{"compound": "orthorhombic Mg2OS", "space_group": "Pmmn, no. 59", "system": "+1.6% biaxial (001) strain at constant perpendicular cell length", "method": "DD-PBE0", "theoretical E_g (direct) [eV]": 4.684}
{"compound": "rhombohedral BaSrLaRuO6", "space_group": "R3, no. 146", "system": "+1.5% [11-20] uniaxial strain", "method": "r2SCAN", "remark": "not the ground state", "lowest optical-branch frequency at the BZ center (negative for an imaginary mode) [cm-1]": 58.82}
{"compound": "tetragonal HfTiAg", "space_group": "P4/nmm, no. 129", "method": "HSE06", "lowest optical-branch frequency at the BZ center (negative for an imaginary mode) [cm-1]": 70.53}
{"compound": "tetragonal ZnScSe2", "space_group": "P4/mmm, no. 123", "method": "PBEsol", "lowest optical-branch frequency at the BZ center (negative for an imaginary mode) [cm-1]": 42.22, "ab-plane electron-phonon resistivity at 300 K [uOhm cm]": 23.49, "phonon contribution to the c-axis resistivity at 300 K [uOhm cm]": 34.01, "e-ph coupling constant": 0.489, "electron mean free path at 300 K [nm]": 5.564}